DFT results

Within HSE06+D3, HfSn2S5Se (space group No. 8) (remark: doubtful) is found to have a hole conductivity effective mass (directional harmonic mean) of 0.534 m₀.
Within SCAN+rVV10, CsTaSBr4 (space group No. 5) is found to have a hole conductivity effective mass (directional harmonic mean) of 1.512 m₀.
Mg2GaPN4 (space group No. 31) was studied in MGGAC (remark: doubtful), where its hole conductivity effective mass (directional harmonic mean) equals 1.569 m₀.
Within LDA, Ca7PbO4Po4 (space group No. 121) is found to have a hole conductivity effective mass (directional harmonic mean) of 0.377 m₀.
Within r2SCAN, Ba2PbBr3I3 (space group No. 189) is found to have a hole conductivity effective mass (directional harmonic mean) of 0.840 m₀, a Hill-averaged shear modulus G_H of 13.94 GPa, a VRH Young's modulus of 36.27 GPa, a stiffness matrix element C11 of 49.22 GPa, a stiffness matrix element C12 of 21.71 GPa and a stiffness matrix element C13 of 23.47 GPa.
Y2Sb4O8BrCl (space group I4/mmm) was studied in r2SCAN, where its hole conductivity effective mass (directional harmonic mean) equals 0.757 m₀, its Hill-averaged shear modulus G_H equals 47.11 GPa, its VRH Young's modulus equals 118.8 GPa, its stiffness matrix element C11 equals 255.7 GPa, its stiffness matrix element C12 equals 42.18 GPa and its stiffness matrix element C13 equals 34.95 GPa.
Within vdW-DF2, ordered Hf0.5Zr0.25Ti0.25S2 (space group No. 6) is found to have a hole conductivity effective mass (directional harmonic mean) of 0.331 m₀.
PoSbBr (space group No. 156) was studied in TPSS (remark: doubtful: the gap is so narrow that the bands may be inverted), where its hole conductivity effective mass (directional harmonic mean) equals 0.205 m₀.
Within rev-vdW-DF2, AlInSe5 (space group No. 9) (remark: doubtful) is found to have a hole conductivity effective mass (directional harmonic mean) of 1.122 m₀.
Within MS1, Rb2TeAt6 (space group I4/m) is found to have a hole conductivity effective mass (directional harmonic mean) of 0.776 m₀.
Within HSE06, CaTl2PbBr6 (space group No. 146) (remark: doubtful) is found to have a hole conductivity effective mass (directional harmonic mean) of 1.589 m₀.
Within PBEsol, Sr6SeTe5 (space group No. 12) is found to have a hole conductivity effective mass (directional harmonic mean) of 0.341 m₀, a Hill-averaged shear modulus G_H of 22.82 GPa, a VRH Young's modulus of 56.76 GPa, a Poisson's ratio (Voigt–Reuss–Hill average) of 0.244 and a longitudinal sound velocity v_l (polycrystalline) of 3.700 km/s.
Within BEEF-vdW, Sr2ScO3Cl (space group P4/nmm) is found to have a hole conductivity effective mass (directional harmonic mean) of 1.775 m₀.
Within r2SCAN, Sc3InGa4O12 (space group No. 12) is found to have a hole conductivity effective mass (directional harmonic mean) of 1.618 m₀ and a mixing energy relative to InGaO3 and ScGaO3 in the P63/mmc structure of 7.528 meV atom⁻¹.
Within r2SCAN, KLiZnTe2 (space group No. 12) is found to have a hole conductivity effective mass (directional harmonic mean) of 0.478 m₀.
InGeO3 (space group No. 162) was studied in PBEsol, where its hole conductivity effective mass (directional harmonic mean) equals 0.805 m₀, its Hill-averaged shear modulus G_H equals 43.41 GPa, its VRH Young's modulus equals 114.8 GPa, its stiffness matrix element C11 equals 206.6 GPa and its stiffness matrix element C12 equals 84.20 GPa.
SnF3 (space group Fm-3m) was studied in vdW-DF (remark: doubtful), where its hole conductivity effective mass (directional harmonic mean) equals 1.250 m₀.
Cs5AgO2Te (space group No. 123) was studied in PBEsol (remark: doubtful), where its hole conductivity effective mass (directional harmonic mean) equals 1.568 m₀.
Within r2SCAN, CuAg3Cd2Si2Te8 (space group No. 5) is found to have a hole conductivity effective mass (directional harmonic mean) of 0.206 m₀ and a mixing energy relative to Cu2CdSiTe4 and Ag2CdSiTe4 in the I-42m structure of 3.219 meV atom⁻¹.
BaMnF6 (space group No. 166) was studied in r2SCAN (remark: doubtful), where its hole conductivity effective mass (directional harmonic mean) equals 4.696 m₀.
Within PBEsol, Ra2ZnBi2 (space group Ibam) (remark: doubtful: the gap is so narrow that the bands may be inverted) is found to have a hole conductivity effective mass (directional harmonic mean) of 0.327 m₀.
Within HLE16, ordered Hg0.25Cd0.75Te (space group No. 8) is found to have a hole conductivity effective mass (directional harmonic mean) of 0.242 m₀.
Within PBEsol, SnGe2SiSeS7 (space group P1) is found to have a hole conductivity effective mass (directional harmonic mean) of 0.927 m₀, a Hill-averaged shear modulus G_H of 12.54 GPa, a VRH Young's modulus of 31.00 GPa, a highest phonon frequency at q = 0 for the cell used in the calculation of 532.9 1/cm, a mixing energy relative to SnGe2SiSe8 and SnGe2SiS8 in the P2 structure of 6.462 meV atom⁻¹ and a Poisson's ratio (Voigt–Reuss–Hill average) of 0.236.
Ag2Zn2AlGaSe6 (space group P1) was studied in BEEF-vdW (remark: doubtful: the gap is so narrow that the bands may be inverted), where its hole conductivity effective mass (directional harmonic mean) equals 0.944 m₀.